First-principles data

amorphous InGaZnO₄ cooled from the melt at 3 K/ps, hydroxyl's O at interstitial H (charge +1)
functional: HSE06 ΔSCF on r²SCAN geometries
remark: a learned potential made the glass; some sites include a lasting rearrangement of the glass
site-to-site variation (1σ) in the O 1s core-level shift across 26 sites: 0.29 eV

amorphous In-Ga-Zn-O (In:Ga:Zn = 5:1:6), hydroxyl's O at interstitial H (charge +1)
functional: r²SCAN ΔSCF
remark: a learned potential made the glass; some sites include a lasting rearrangement of the glass
site-to-site variation (1σ) in the O 1s core-level shift across 16 sites: 0.35 eV

amorphous In-Ga-Zn-O (In:Ga:Zn = 1:1:2), hydroxyl's O at interstitial H (charge +1)
functional: r²SCAN ΔSCF
remark: a learned potential made the glass; some sites include a lasting rearrangement of the glass
site-to-site variation (1σ) in the O 1s core-level shift across 23 sites: 0.38 eV

amorphous In-Ga-Zn oxide (In:Ga:Zn = 2:3:1), hydroxyl's O at interstitial H (charge +1)
functional: r²SCAN ΔSCF
remark: a learned potential made the glass; some sites include a lasting rearrangement of the glass
site-to-site variation (1σ) in the O 1s core-level shift across 8 sites: 0.36 eV

amorphous In-Ga-Zn-O (In:Ga:Zn = 1:2:1), O atom (of those within 4 Å) whose 1s level changes most at interstitial H (charge -1)
functional: LAK ΔSCF on r²SCAN geometries
remark: not checked against measurements; a learned potential made the glass; most sites include a lasting rearrangement of the glass; most sites probably have a lower form
site-to-site variation (1σ) in the O 1s core-level shift across 15 sites: 0.39 eV

a-Ga-Zn-O (cation ratio Ga:Zn = 5:1), O atom (of those within 4 Å) whose 1s level changes most at interstitial H (charge -1)
functional: LAK ΔSCF on r²SCAN geometries
remark: not checked against measurements; a learned potential made the glass; some sites include a lasting rearrangement of the glass; most sites probably have a lower form
site-to-site variation (1σ) in the O 1s core-level shift across 8 sites: 0.24 eV

amorphous In-Ga oxide (In:Ga = 1:5), O atom (of those within 4 Å) whose 1s level changes most at an O vacancy holding one H (charge +1)
functional: HSE06 ΔSCF on r²SCAN geometries
remark: not checked against measurements; a learned potential made the glass; some sites include a lasting rearrangement of the glass
site-to-site variation (1σ) in the O 1s core-level shift across 6 sites: 0.41 eV

amorphous Ga-Zn oxide (Ga:Zn = 1:1), O atom (of those within 4 Å) whose 1s level changes most at interstitial H (charge -1)
functional: r²SCAN ΔSCF
remark: not checked against measurements; a learned potential made the glass; some sites include a lasting rearrangement of the glass; most sites probably have a lower form
site-to-site variation (1σ) in the O 1s core-level shift across 8 sites: 0.37 eV

amorphous In-Ga-Zn-O (In:Ga:Zn = 2:1:1), hydroxyl's O at interstitial H (charge +1)
functional: HSE06 ΔSCF on r²SCAN geometries
remark: a learned potential made the glass; some sites aren't minima in HSE06; some sites include a lasting rearrangement of the glass
site-to-site variation (1σ) in the O 1s core-level shift across 27 sites: 0.36 eV

a-In-Zn-O (cation ratio In:Zn = 1:5), O atom (of those within 4 Å) whose 1s level changes most at an O vacancy holding one H (charge -1; with two electrons trapped on metals)
functional: HSE06 ΔSCF on r²SCAN geometries
remark: not checked against measurements; a learned potential made the glass; most sites may ionize in a larger cell; most sites are probably less stable than at charge +1
site-to-site variation (1σ) in the O 1s core-level shift across 5 sites: 0.27 eV

a-Ga-Zn-O (cation ratio Ga:Zn = 1:5), hydroxyl's O at interstitial H (charge +1)
functional: r²SCAN ΔSCF
remark: a learned potential made the glass; some sites include a lasting rearrangement of the glass
site-to-site variation (1σ) in the O 1s core-level shift across 8 sites: 0.31 eV

amorphous In-Ga-Zn oxide (In:Ga:Zn = 10:1:1), hydroxyl's O at an O vacancy holding two H (charge +2)
functional: HSE06 ΔSCF on r²SCAN geometries
remark: a learned potential made the glass
site-to-site variation (1σ) in the O 1s core-level shift across 4 sites: 0.28 eV

amorphous In-Zn oxide (In:Zn = 2:1), O atom (of those within 4 Å) whose 1s level changes most at an O vacancy holding one H (charge -1; with two electrons trapped on metals)
functional: LAK ΔSCF on r²SCAN geometries
remark: not checked against measurements; a learned potential made the glass; most sites may ionize in a larger cell; some sites aren't minima in HSE06; most sites include a lasting rearrangement of the glass; most sites are probably less stable than at charge +1
site-to-site variation (1σ) in the O 1s core-level shift across 4 sites: 0.38 eV

amorphous In-Ga-Zn-O (In:Ga:Zn = 1:3:6), hydroxyl's O at interstitial H (charge +1)
functional: HSE06 ΔSCF on r²SCAN geometries
remark: a learned potential made the glass; some sites aren't minima in HSE06; some sites include a lasting rearrangement of the glass
site-to-site variation (1σ) in the O 1s core-level shift across 15 sites: 0.43 eV

amorphous In-Ga-Zn-O (In:Ga:Zn = 1:1:4), hydroxyl's O at interstitial H (charge +1)
functional: LAK ΔSCF on r²SCAN geometries
remark: a learned potential made the glass; some sites include a lasting rearrangement of the glass
site-to-site variation (1σ) in the O 1s core-level shift across 15 sites: 0.49 eV

a-In-Zn-O (cation ratio In:Zn = 1:2), O atom (of those within 4 Å) whose 1s level changes most at an O vacancy (charge +2)
functional: HSE06 ΔSCF on r²SCAN geometries
remark: not checked against measurements; a learned potential made the glass; some sites aren't minima in HSE06; some sites include a lasting rearrangement of the glass
site-to-site variation (1σ) in the O 1s core-level shift across 8 sites: 0.16 eV

a-In-Ga-O (cation ratio In:Ga = 3:1), hydroxyl's O at interstitial H (charge -1; with two electrons trapped on metals)
functional: LAK ΔSCF on r²SCAN geometries
remark: a learned potential made the glass; most sites may ionize in a larger cell; some sites aren't minima in HSE06; some sites include a lasting rearrangement of the glass; most sites are probably less stable than at charge +1
site-to-site variation (1σ) in the O 1s core-level shift across 15 sites: 0.47 eV

amorphous In-Ga-Zn-O (In:Ga:Zn = 1:3:2), O atom (of those within 4 Å) whose 1s level changes most at an O vacancy holding one H (charge -1; with two electrons trapped on metals)
functional: LAK ΔSCF on r²SCAN geometries
remark: not checked against measurements; a learned potential made the glass; some sites may ionize in a larger cell; some sites aren't minima in HSE06; some sites include a lasting rearrangement of the glass; most sites are probably less stable than at charge +1
site-to-site variation (1σ) in the O 1s core-level shift across 17 sites: 0.48 eV

a-In-Ga-O (cation ratio In:Ga = 2:1), hydroxyl's O at interstitial H (charge -1; with two electrons trapped on metals)
functional: LAK ΔSCF on r²SCAN geometries
remark: a learned potential made the glass; some sites may ionize in a larger cell; some sites aren't minima in HSE06; some sites include a lasting rearrangement of the glass; most sites are probably less stable than at charge +1
site-to-site variation (1σ) in the O 1s core-level shift across 8 sites: 0.76 eV

amorphous In-Ga-Zn oxide (In:Ga:Zn = 1:4:1), hydroxyl's O at interstitial H (charge +1)
functional: r²SCAN ΔSCF
remark: a learned potential made the glass; some sites include a lasting rearrangement of the glass
site-to-site variation (1σ) in the O 1s core-level shift across 8 sites: 0.41 eV

a-In-Zn-O (cation ratio In:Zn = 1:1), O atom (of those within 4 Å) whose 1s level changes most at interstitial H (charge -1)
functional: HSE06 ΔSCF on r²SCAN geometries
remark: not checked against measurements; a learned potential made the glass; some sites may ionize in a larger cell; some sites include a lasting rearrangement of the glass; most sites probably have a lower form
site-to-site variation (1σ) in the O 1s core-level shift across 16 sites: 0.33 eV

a-Ga-Zn-O (cation ratio Ga:Zn = 2:1), hydroxyl's O at interstitial H (charge -1; with two electrons trapped on metals)
functional: r²SCAN ΔSCF
remark: a learned potential made the glass; most sites include a lasting rearrangement of the glass; most sites are probably less stable than at charge +1
site-to-site variation (1σ) in the O 1s core-level shift across 6 sites: 0.49 eV

a-In-Ga-O (cation ratio In:Ga = 1:1), O atom (of those within 4 Å) whose 1s level changes most at an O vacancy holding one H (charge +1)
functional: r²SCAN ΔSCF
remark: not checked against measurements; a learned potential made the glass; some sites include a lasting rearrangement of the glass
site-to-site variation (1σ) in the O 1s core-level shift across 12 sites: 0.27 eV